Calculated properties

Formula	Space group	Functional	Result
RaHfAs₂	R3̄m, rhombohedral	r2SCAN+rVV10	unscreened Drude plasma frequency ħω_p 1.88 eV; lowest principal unscreened plasma frequency 1.79 eV; position of the lowest plasmon resonance 11.36 eV; solar absorptance αs (opaque) 60 %; T_lum (film thickness 10 nm) 39 %; hyperbolic spectral bandwidth Δ(ħω) 0.00 eV
Ni₅In₃Sn₂	Cmcm, orthorhombic	r2SCAN meta-GGA	unscreened Drude plasma frequency ħω_p 4.44 eV; lowest principal unscreened plasma frequency 3.43 eV; position of the lowest plasmon resonance 13.58 eV; solar absorptance αs (opaque) 45 %; T_lum (film thickness 10 nm) 32 %; hyperbolic spectral bandwidth Δ(ħω) 0.00 eV
W₁₀GeSi₅	I422, tetragonal	r2SCAN meta-GGA	unscreened Drude plasma frequency ħω_p 3.45 eV; lowest principal unscreened plasma frequency 3.35 eV; position of the lowest plasmon resonance 23.05 eV; localised surface plasmon Q factor (−ε1/ε2) for 633 nm light 0.01; solar absorptance αs (opaque) 39 %; T_lum (film thickness 10 nm) 21 %
AgAuAl	Cmcm	r2SCAN meta-GGA	unscreened Drude plasma frequency ħω_p 7.66 eV; lowest principal unscreened plasma frequency 7.15 eV; localised surface plasmon Q factor (−ε1/ε2) for 633 nm light 0.60; solar absorptance αs (opaque) 25 %; T_lum (film thickness 10 nm) 22 %; hyperbolic spectral bandwidth Δ(ħω) 0.00 eV
Sr₂Ru₂As₂N	C2/m, monoclinic	r2SCAN meta-GGA	unscreened Drude plasma frequency ħω_p 2.71 eV; lowest principal unscreened plasma frequency 1.42 eV; position of the lowest plasmon resonance 15.44 eV; solar absorptance αs (opaque) 52 %; T_lum (film thickness 10 nm) 35 %; hyperbolic spectral bandwidth Δ(ħω) 0.00 eV
GdPdP	P63/mmc	r2SCAN meta-GGA	unscreened Drude plasma frequency ħω_p 2.78 eV; lowest principal unscreened plasma frequency 2.04 eV; position of the lowest plasmon resonance 16.30 eV; solar absorptance αs (opaque) 56 %; T_lum (film thickness 10 nm) 30 %; hyperbolic spectral bandwidth Δ(ħω) 0.15 eV
Sc2Pt3Al	R-3m	r2SCAN meta-GGA	unscreened Drude plasma frequency ħω_p 4.52 eV; lowest principal unscreened plasma frequency 3.31 eV; position of the lowest plasmon resonance 16.84 eV; solar absorptance αs (opaque) 41 %; T_lum (film thickness 10 nm) 25 %; hyperbolic spectral bandwidth Δ(ħω) 0.00 eV
Sr₂CaAg₃Sn₄	P4̄m2, tetragonal	r2SCAN meta-GGA	unscreened Drude plasma frequency ħω_p 4.04 eV; lowest principal unscreened plasma frequency 1.38 eV; position of the lowest plasmon resonance 11.78 eV; localised surface plasmon Q factor (−ε1/ε2) for 633 nm light 0.04; solar absorptance αs (opaque) 41 %; T_lum (film thickness 10 nm) 30 %
Y3Ni4In2	C2/m	r2SCAN meta-GGA	unscreened Drude plasma frequency ħω_p 3.45 eV; lowest principal unscreened plasma frequency 2.56 eV; position of the lowest plasmon resonance 12.89 eV; localised surface plasmon Q factor (−ε1/ε2) for 633 nm light 0.17; solar absorptance αs (opaque) 40 %; T_lum (film thickness 10 nm) 28 %
Hf4AgIn5	P4/mmm	r2SCAN meta-GGA	unscreened Drude plasma frequency ħω_p 4.64 eV; lowest principal unscreened plasma frequency 3.67 eV; position of the lowest plasmon resonance 13.51 eV; solar absorptance αs (opaque) 45 %; T_lum (film thickness 10 nm) 22 %; hyperbolic spectral bandwidth Δ(ħω) 0.00 eV
Y3RhPd2Sn3	P-62m	r2SCAN meta-GGA	unscreened Drude plasma frequency ħω_p 3.22 eV; lowest principal unscreened plasma frequency 2.17 eV; position of the lowest plasmon resonance 14.41 eV; solar absorptance αs (opaque) 50 %; T_lum (film thickness 10 nm) 26 %; hyperbolic spectral bandwidth Δ(ħω) 0.14 eV
Sc₂HfZr	R3m, rhombohedral	r2SCAN meta-GGA	unscreened Drude plasma frequency ħω_p 2.95 eV; lowest principal unscreened plasma frequency 2.23 eV; position of the lowest plasmon resonance 14.93 eV; localised surface plasmon Q factor (−ε1/ε2) for 633 nm light 0.22; solar absorptance αs (opaque) 41 %; T_lum (film thickness 10 nm) 27 %
Y₂Ir₄AlSn₃	P4̄m2, tetragonal	r2SCAN meta-GGA	unscreened Drude plasma frequency ħω_p 3.75 eV; lowest principal unscreened plasma frequency 2.85 eV; position of the lowest plasmon resonance 16.50 eV; solar absorptance αs (opaque) 44 %; T_lum (film thickness 10 nm) 28 %; hyperbolic spectral bandwidth Δ(ħω) 0.00 eV
CaIrPd	Imma, orthorhombic	r2SCAN meta-GGA	unscreened Drude plasma frequency ħω_p 4.50 eV; lowest principal unscreened plasma frequency 3.36 eV; position of the lowest plasmon resonance 9.43 eV; localised surface plasmon Q factor (−ε1/ε2) for 633 nm light 0.41; solar absorptance αs (opaque) 37 %; T_lum (film thickness 10 nm) 23 %
MoPt2	I4/mmm	r2SCAN meta-GGA	unscreened Drude plasma frequency ħω_p 7.00 eV; lowest principal unscreened plasma frequency 4.92 eV; position of the lowest plasmon resonance 13.14 eV; localised surface plasmon Q factor (−ε1/ε2) for 633 nm light 0.48; solar absorptance αs (opaque) 29 %; T_lum (film thickness 10 nm) 16 %
CaNiAl₄	Pmma, orthorhombic	r2SCAN meta-GGA	unscreened Drude plasma frequency ħω_p 3.32 eV; lowest principal unscreened plasma frequency 3.16 eV; position of the lowest plasmon resonance 14.69 eV; solar absorptance αs (opaque) 40 %; T_lum (film thickness 10 nm) 12 %; hyperbolic spectral bandwidth Δ(ħω) 0.00 eV
MgZr₂	I4/mmm, tetragonal	r2SCAN meta-GGA	unscreened Drude plasma frequency ħω_p 3.60 eV; lowest principal unscreened plasma frequency 3.03 eV; position of the lowest plasmon resonance 13.29 eV; localised surface plasmon Q factor (−ε1/ε2) for 633 nm light 0.11; solar absorptance αs (opaque) 40 %; T_lum (film thickness 10 nm) 21 %
GdCd₂	P6/mmm, hexagonal	r2SCAN meta-GGA	unscreened Drude plasma frequency ħω_p 4.27 eV; lowest principal unscreened plasma frequency 3.79 eV; position of the lowest plasmon resonance 11.23 eV; localised surface plasmon Q factor (−ε1/ε2) for 633 nm light 0.44; solar absorptance αs (opaque) 43 %; T_lum (film thickness 10 nm) 35 %
Nb₂WMn	P4/mmm, tetragonal	r2SCAN meta-GGA	unscreened Drude plasma frequency ħω_p 4.66 eV; lowest principal unscreened plasma frequency 3.26 eV; position of the lowest plasmon resonance 21.45 eV; localised surface plasmon Q factor (−ε1/ε2) for 633 nm light 0.14; solar absorptance αs (opaque) 36 %; T_lum (film thickness 10 nm) 16 %
Sc₆RuIn₂	P6̄2m, hexagonal	r2SCAN meta-GGA	unscreened Drude plasma frequency ħω_p 2.44 eV; lowest principal unscreened plasma frequency 1.52 eV; position of the lowest plasmon resonance 12.89 eV; localised surface plasmon Q factor (−ε1/ε2) for 633 nm light 0.01; solar absorptance αs (opaque) 48 %; T_lum (film thickness 10 nm) 37 %
Y₃Zn₉Sn₂	Immm, orthorhombic	r2SCAN meta-GGA	unscreened Drude plasma frequency ħω_p 4.02 eV; lowest principal unscreened plasma frequency 3.43 eV; position of the lowest plasmon resonance 13.45 eV; localised surface plasmon Q factor (−ε1/ε2) for 633 nm light 0.15; solar absorptance αs (opaque) 38 %; T_lum (film thickness 10 nm) 22 %
Sr₃Pt₂	R3̄, rhombohedral	r2SCAN meta-GGA	unscreened Drude plasma frequency ħω_p 2.12 eV; lowest principal unscreened plasma frequency 1.94 eV; position of the lowest plasmon resonance 6.77 eV; solar absorptance αs (opaque) 52 %; T_lum (film thickness 10 nm) 41 %; hyperbolic spectral bandwidth Δ(ħω) 0.00 eV
PdAg₅Au₄	P4/mmm, tetragonal	r2SCAN meta-GGA	unscreened Drude plasma frequency ħω_p 7.75 eV; lowest principal unscreened plasma frequency 7.07 eV; localised surface plasmon Q factor (−ε1/ε2) for 633 nm light 2.2; solar absorptance αs (opaque) 21 %; T_lum (film thickness 10 nm) 48 %; hyperbolic spectral bandwidth Δ(ħω) 0.00 eV
MoZn₂	Fd3̄m, cubic	r2SCAN meta-GGA	unscreened Drude plasma frequency ħω_p 3.27 eV; position of the lowest plasmon resonance 17.31 eV; solar absorptance αs (opaque) 41 %; T_lum (film thickness 10 nm) 15 %; mean imaginary part of the interband dielectric function from 800 to 2500 nm 35